Calculated properties

crystal, case, method, remark, result
polar Pca2₁ phase of Hf₀.₅Zr₀.₅O₂ with 9.38 cat.% Ce, "fully relaxed, one Zr₁₅Hf₁₄Ce₃O₆₄ SQS, lowest unconstrained polarization switching pathway found for 32 f.u.", r2SCAN+rVV10, not checked against measurements; may be too low; the saddle is unconfirmed, energy barrier for polarization reversal 40.1 meV per formula unit
"ZrO₂:(Gd,Nb) in the polar Pca2₁ phase, on 12.5% and 12.5% of cation sites respectively", "fully relaxed, one Zr₂₄Gd₄Nb₄O₆₄ SQS, lowest unconstrained polarization switching pathway found for 32 f.u.", r2SCAN+rVV10, not checked against measurements; the saddle is unconfirmed, energy barrier for polarization reversal 8.0 meV per formula unit
"wurtzite AlN with La on 16.7% of the cation sites, with the dopants filling adjacent basal planes in turn", "stress-free, Al40La8N48 cell, lowest unconstrained path found for polarization reversal in 48 formula units", HSE06 on r2SCAN+rVV10 geometries, not checked against measurements; the path passes a structure below both polar states; the saddle is unconfirmed, energy barrier for polarization reversal 27.4 meV per formula unit
Pca2₁ Hf₀.₅Zr₀.₅O₂, "film orientation (001), biaxial strain -1%, one Hf₁₆Zr₁₆O₆₄ SQS, switching path: uniform, via tetragonal", LDA, not checked against measurements, "energy barrier for polarization reversal 58.4 meV per formula unit; spontaneous polarisation along c, taken as half the switched charge 59.4 μC/cm²"